r2SCAN+rVV10 run on clean (1̄11) facet of m-ZrO₂, top Zr atom (originally bonded to 6 O) carrying 3 CF3COO (the surface has 3 H on its O atoms), cell area 1.33 nm² (remark: a state may be metastable) finished: Zr atom outward displacement = 0.03 angstrom